crystal  system  functional  remark  decadic logarithm of the forward rate coefficient in s⁻¹ at 200 °C  decadic logarithm of the forward rate coefficient in s⁻¹ at 300 °C  decadic logarithm of the forward rate coefficient in s⁻¹ at 400 °C  log10 kb (s⁻¹ per site, unit coverages) at 300 °C
reaction I2* → 2 I* on Si-terminated MnP-type RhSi(011) (axes b < a < c) precovered with 8.8 Cl per nm²  in-plane cell area 1.58 nm²  harmonic transition-state theory on optB88-vdW//rev-vdW-DF2  the same calculation in rev-vdW-DF2 missed its lab check on clean surfaces' barriers; the saddle has no imaginary mode on a rigid slab  5.8  6.9  7.7  -2.4